DFT results

- α-cristobalite SiO2 cut along the (101) plane and hydroxylated to 4.9 Q³ Si–OH groups per nm², etch step (*O)3SiF + HF(g) + H2O(g) → (*O)2SiF2 + *OH + H2O(g) (HF breaking the Si-O back bond, with H2O as the proton's relay; biaxially strained by -4%), cell area 1.50 nm²: transition-state theory on HSE06-D3(BJ)//r2SCAN+rVV10 with a ωB97M-V cluster correction (remark: r2SCAN+rVV10 missed its lab check on barriers) log10 k (k in s⁻¹, reaction from the adsorbed state, 25 °C) -12.0, log10 k (k in s⁻¹, reaction from the adsorbed state, 250 °C) -1.8, log10 k (k in s⁻¹, reaction from the adsorbed state, 600 °C) 3.7
- Li and P co-doped wurtzite GaN (8.33% and 8.33% of cation sites, respectively), fully relaxed, one Ga40Li4P4N48 SQS, uniform switching through the layered hexagonal (P6_3/mmc) structure: HSE06 on r2SCAN+rVV10 geometries (remark: not checked against measurements) energy barrier for polarization reversal 365.5 meV per formula unit
- amorphous InGaZnO_x (In/Ga/Zn molar ratio 2/1/3), Zn atom (bonded to 5 O at 1.95 to 2.31 Å), quenched, defect-free, sample ID 6: HSE06 on r2SCAN geometries (remark: such values missed their lab check; a learned potential made the glass) ⁶⁷Zn quadrupolar coupling constant C_Q 25.9 MHz
- wurtzite GaN [P63mc, no. 186], Mn at the Ga position adjacent to a N vacancy, charge +2, spin 3/2, about Cs symmetry, nucleus: Ga with 4 N at 1.93 to 1.99 Å, 3.17 Å from the atom with the most spin, mean of 2 alike: PBEsol on HSE06 geometries (remark: may be spin-contaminated) ⁶⁹Ga nuclear quadrupole coupling eQV_zz/h 11.5 MHz, site spin magnetisation (Voronoi-cell integration) 0.011 electrons
- amorphous In-Ga oxide (In:Ga = 1:2), H atom (of a hydroxyl; nearest O at 1.002 and 1.65 Å; its O has Ga at 1.98 Å (which has 5 O), In at 2.16 Å (6 O), In at 2.51 Å (7 O)) at interstitial H (charge +1; as a hydroxyl; nearest metals Ga at 2.3 Å, Ga at 2.4 Å, In at 2.5 Å, Ga at 3.0 Å and In at 3.0 Å): LAK on r2SCAN geometries (remark: such values missed their lab check, which had only other elements; a learned potential made the glass) quadrupolar coupling C_Q(²H) 0.183 MHz, ηQ 0.13
- amorphous indium gallium oxide with an atomic In:Ga ratio of 1:5, Ga atom (bonded to 4 O; 3.52 Å from the defect) at an O vacancy holding one H (charge -1; as H on metal; the missing O was bonded to 3 Ga; nearest metals Ga at 1.8 Å, Ga at 1.8 Å, Ga at 2.0 Å, Ga at 3.3 Å and Ga at 3.6 Å): HSE06 on r2SCAN geometries (remark: such values missed their lab check; a learned potential made the glass; metals trap two of the electrons, and in HSE06 such forms are almost never as stable as charge +1) gallium-71 quadrupolar coupling C_Q -15.2 MHz
- (111)-oriented bixbyite In2O3 with a bare surface, surface O atom (bonded to 2 In, and to N of the adsorbate; 0.1 Å below the adsorbate-free surface's top heavy atom) beside reacted NF3 (split into NO (with O from the slab, on O) and 3 × F (on In)), adsorbed at an areal density of 0.56/nm²: PBEsol ΔSCF on r2SCAN+rVV10 geometries (remark: its lab check passed, but had no case like this; other products may be lower; less sure, as electrons probably drifted into a level that the hole pulls down) O 1s BE (vs. E_vac of the adsorbate-free surface, one-point calibration to experiment) 537.38 eV, O 1s chemical shift referenced to the substrate's own O 1s line 2.27 eV
- otherwise clean Si0.5Ge0.5(001)(2×1) of an unrelaxed epilayer lattice-locked to silicon, −2.0% biaxial strain, reaction AlCl2* → AlCl* + Cl* (decomposition of an adsorbed fragment; the group's Cl moves to a surface Si atom that is two bonds from its site, and its Al atom bonds to a surface Si atom that is bonded to its site) at the two atoms of one dimer (Si-AlCl2 and Si-Cl), 2.36 nm² supercell: transition-state theory on RPBE//r2SCAN+rVV10 (remark: r2SCAN+rVV10 missed its lab check on barriers; one random arrangement of the alloy; the surface rearranged as it relaxed) common logarithm of the reaction rate constant over the barrier (s⁻¹) at T = 400 °C 11.6, common logarithm of the reaction rate constant over the barrier (s⁻¹) at T = 600 °C 11.6, common logarithm of the reaction rate constant over the barrier (s⁻¹) at T = 800 °C 11.6, common logarithm of the reaction rate constant over the barrier (s⁻¹) at T = 1000 °C 11.7
- zircon-type ZrSiO4, F at the O position adjacent to an O vacancy, charge 0, spin 1/2, about Cs symmetry, nucleus: Si with 2 O at 1.68 Å, with the most spin: HSE06 hybrid DFT (remark: this charge is never the stable one) site spin magnetisation (Voronoi-cell integration) 0.348 electrons, s-projected spin magnetization within the atom's PAW sphere 0.002 electrons, p-projected spin magnetization within the atom's PAW sphere 0.131 electrons, Nd↑ − Nd↓ in the atom's PAW sphere 0.014 electrons
- atomic nitrogen adsorbed on rhodium (111) with CO preadsorbed at 9.9 per nm², supercell area of 1.01 nm²: rev-vdW-DF2 net Bader charge of the adsorbate -0.64 e, adsorption-induced work function shift Δφ -0.12 eV, highest unscaled harmonic adsorbate frequency ω_max 534 cm⁻¹
- a parallel bilayer of CdI2-type ZnBr2 on ZrSe2 midway between AbC AbC and AbC BcA stacking, sites lettered from the bottom, anions in capitals, strained to a common lattice: optB86b-vdW (remark: not checked against measurements) electrostatic potential jump from the vacuum below to the vacuum above 101.2 mV
- aqueous Si-N bond scission in Si(NH2)(OH)2-NH2 (a cluster representing silicon nitride) by H3PO4 in the presence of H3O⁺, extra explicit H2O: 3, etchant: 1 mol/L, preassociated, mechanism: associative: ωB97M-V/SMD//B3LYP-D4 (remark: this method missed its lab check) electronic energy of the entrance-channel complex relative to the separated-reactant asymptote -95.3 kJ mol⁻¹, ΔE_elec of TS1 (Si-O formation) vs. separated reactants -97.8 kJ mol⁻¹, ΔE_elec of the intermediate (adduct) vs. separated reactants -180.3 kJ mol⁻¹, relative electronic energy of transition state 2 (Si-N scission and H transfer, separated reactants as zero) -122.2 kJ mol⁻¹, relative electronic energy of the product complex (separated reactants set to zero) -223.4 kJ mol⁻¹
- cubic MgZn7Se8 [F-43m, no. 216], Ir at the Zn position, ordered alloy, Wyckoff position 4b, coordinated by 4 Se at an average distance of 2.47 Å: r2SCAN meta-GGA Bader charge on Ir for defect charge state q = +2 0.31 e, Bader charge on Ir for defect charge state q = +1 0.29 e, Bader charge on Ir for defect charge state q = 0 0.26 e, Bader charge on Ir for defect charge state q = -1 0.04 e
- baddeleyite-type HfO2, Ta at the Hf position adjacent to the H interstitial, charge -1, C1 symmetry, atom: the defect's H, with 1 Ta, 3 O and 1 Hf as neighbours: r2SCAN meta-GGA on-site force constant along the stiffest axis (all other atoms fixed) 11.5 eV/Å², self-force constant along the middle principal axis with the rest of the lattice frozen 6.01 eV/Å², on-site IFC (softest axis, other atoms fixed) 3.28 eV/Å², EZP(H) − EZP(D) in the harmonic approximation 71 meV
- dicobalt hexacarbonyl tert-butylacetylene adsorbed on fluorinated rutile SnO2(110), with 4.7 terminal F and 4.7 bridging F per nm², adsorbed as the whole molecule, 0.78 per square nanometre: r2SCAN+rVV10 (remark: not checked against measurements; the gap nearly closes, so it's sensitive to the cell and method; depends on the slab's thickness) adsorption energy E_ads (negative = exothermic) -1.23 eV
- clean wurtzite ZnO(10-10), ordered monolayer of the carboxylic acid C19H38O2 (R-COOH → RCOO* + H*, R = octadecyl, H* on a surface anion), 4.47 molecules/nm², 3 per cell: r2SCAN+rVV10 on rev-vdW-DF2 geometries (remark: this kind of calculation missed its lab check; such changes were mostly too negative) ΔΦ (vacuum level shift, no band bending) -0.52 eV
- Ga–O bond scission in Ga(OH)2(H2O)-OGa(OH)2(H2O), a molecular model of Ga2O3, via acidic hydrolysis with H3O⁺ in water, hydrolytic pathway, 1 M etchant, 3 added explicit waters: ωB97M-V/SMD//B3LYP-D4 (remark: this method missed its lab check; includes the metal's uptake of water; the metal may hold too few waters; forms with a further bridge, which can be much lower, were left out) Gibbs energy change ΔG for forming the prereaction complex from the separated reactants at 25 °C -24.5 kJ mol⁻¹, free energy barrier to Ga–O bond breaking measured from the isolated reactants at 25 °C 17.3 kJ mol⁻¹, ΔG of the product complex vs. separated reactants (25 °C) -6.8 kJ mol⁻¹
- Ta at the Σ9 (111)/(-1-15)[1-10] asymmetric tilt grain boundary in fcc Cu, substitutional solute on the Cu site, 3.01 atoms nm⁻²: LAK + Landauer transport (remark: the same calculation in r2SCAN missed its lab check on pure metals' clean boundaries; a lower structure may exist; the solute changed the boundary's structure; may not be converged) ΔγGB (specific resistance change from the clean GB) 0.3 fΩ m², RA 0.446 fΩ m², mean electron reflection probability for incidence from the (111) grain 33.0 %, mean electron reflection probability for incidence from the (-1-15) grain 33.7 %, area-normalized Landauer conductance 0.7476 ×10¹⁵ S/m²
- bare, unpassivated (10-10) AlN, surface Al atom (bonded to 3 N, and to Xe of the adsorbate; 0.1 Å below the adsorbate-free surface's top heavy atom) beside reacted XeF2 (split into Xe (on Al) and 2 × F (on Al)), adsorbed at an areal density of 1.08/nm²: HSE06 ΔSCF on r2SCAN+rVV10 geometries (remark: its lab check passed, but had no case like this; its calibration, in a metal, may not carry over; other products may be lower) Al 2p3/2 BE (vs. E_vac of the adsorbate-free surface, one-point calibration to experiment) 78.16 eV
- amorphous gallium zinc oxide with an atomic Ga:Zn ratio of 1:5, Zn atom (bonded to 4 O; 2.51 Å from the defect) at interstitial H (charge -1; as a hydroxyl; nearest metals Zn at 2.4 Å, Zn at 2.5 Å, Zn at 2.5 Å, Zn at 2.8 Å and Zn at 3.1 Å): HSE06 on r2SCAN geometries (remark: such values missed their lab check; a learned potential made the glass; it may ionize in a larger cell; metals trap two of the electrons, and in HSE06 such forms are almost never as stable as charge +1) ⁶⁷Zn quadrupolar coupling constant C_Q -20.1 MHz
- otherwise clean (10-10) surface of β-Si3N4 at an adsorbed HBr coverage of 2.3 nm⁻², 1.32 nm² supercell: HSE06//r2SCAN+rVV10 (remark: a rebuilt layer, which a real surface needn't reach) valence-band maximum (VBM) of the upper half-slab on the absolute vacuum scale -6.20 eV, lowest unoccupied state in the upper half of the slab, referenced to the vacuum level -2.36 eV
- amorphous InGaZnO_x (In/Ga/Zn molar ratio 10/1/1), H atom (neighbours In at 1.82 Å (which has 5 O), In at 1.99 Å (4 O); nearest O at 2.60 and 2.66 Å) at an O vacancy with one H 2.6 Å away (charge -1; as H on metal; the missing O was bonded to 3 In; the metals nearest to the vacant site are In at 1.9 Å, In at 2.2 Å, In at 2.3 Å, In at 2.9 Å and Zn at 3.2 Å): LAK on r2SCAN geometries (remark: such values missed their lab check, which had only other elements; a learned potential made the glass; it may ionize in a larger cell; metals trap two of the electrons, and in HSE06 such forms are almost never as stable as charge +1) quadrupolar coupling C_Q(²H) 0.064 MHz, ηQ 0.23
- gas-phase protonolysis VOCl3 + (CH3)2NNH2 → VO(CH3N(CH3)NH)Cl2 + HCl: ωB97X-D3(BJ) new V–N bond length in the first product 1.91 Å, first-product Mayer bond order for the newly created V–N bond 1.49, Hirshfeld atomic charge of vanadium in product 1 0.41 e, H-Cl distance (new bond, second product) 1.28 Å, MBO of the newly formed H–Cl bond in product 2 0.99
- O-precovered W(110) (0.5 ML, 3-fold hollows, 2×1 overlayer), reaction MeOH → OMe* + H* (dissociative adsorption), 1.13 nm² supercell: r2SCAN+rVV10 ΔZPE‡ (transition state minus adsorbed state) -0.14 eV, ΔZPE of the transition state relative to the separated reactants -0.07 eV, ZPE correction to the adsorption energy of the unreacted adsorbed state 0.08 eV, zero-point correction to ΔE_rxn, from the separated reactants to the product 0.04 eV